{"compound": "ordered Hf0.25Zr0.75S2", "space_group": "Pm", "method": "GGA-PBEsol", "calculated widest gap in the density of states around EF [eV]": 0.925, "calculated energy of the lowest unoccupied state relative to the highest occupied state [eV]": 0.925}
{"compound": "rock-salt HfN", "space_group": "Fm-3m", "experiment": "bulk modulus 306 GPa (rock salt)", "method": "r²SCAN", "bulk modulus K [GPa]": 292}
{"compound": "CdI2-type PtSe2", "system": "2D slab, number of layers: 4", "method": "PBE+D3(BJ)", "remark": "doubtful", "work function [eV]": 4.66}
{"compound": "TiTaCo6", "space_group": "P4/mmm", "system": "neutral Ta on the Ti site (Ta_Ti), 32-atom simulation cell", "method": "MS2", "density of states within about 0.4 eV of the Fermi energy [states/eV per atom]": 0.566}
{"compound": "In2Sc2Cd2O7N", "space_group": "Pm", "system": "middle dopant pair", "method": "HSEsol", "calculated widest gap in the density of states around EF [eV]": 1.809, "calculated energy of the lowest unoccupied state relative to the highest occupied state [eV]": 1.809, "total magnetic moment per cell [μB]": 2, "highest spin magnetic moment among all atomic sites [μB]": 0.623}
{"compound": "CdZn2S3", "space_group": "I-4m2", "system": "(1 0 0)-oriented surface, 7.9 Å thick film", "method": "HSE06@PBE", "calculated band gap [eV]": 2.95}
{"compound": "sinoite (Si2N2O)", "experiment": "shear modulus 92 GPa (ceramic, hot-pressed), Young's modulus 222 GPa (ceramic, hot pressed with 5 wt% MgO, 99% dense)", "method": "r²SCAN", "polycrystalline shear modulus in the Voigt-Reuss-Hill approximation [GPa]": 101.9, "VRH Young's modulus [GPa]": 244.5}
{"compound": "ordered HfSi0.5Ge0.5O4", "space_group": "Immm", "method": "MACE-MPA-0 (machine-learned potential)", "max. Γ phonon freq. (computed cell) [1/cm]": 801.8}